First-principles data

Crystal	System	Theory	Remark	Shortest Sn-O distance from the solute [Å]	Shortest Sn-Cu distance from the solute [Å]	Bader charge of the Sn solute [e]	Voronoi volume of the Sn solute [Å³]
interfacial Sn in the Cu(111)/Al$_{2}$O$_{3}$(0001) coincidence interface (alpha polymorph of Al$_{2}$O$_{3}$, O-terminated)	lowest-energy site, one solute atom per 0.72 nm², 13:4 surface unit cell match, twist angle 13.9°, Al$_{2}$O$_{3}$ strain -4.2% and -4.2%	DFT-r2SCAN	an idealized interface, with no sites tried inside the Al2O3; the host has moments that may be an artifact	1.97	2.57	1.58	11.3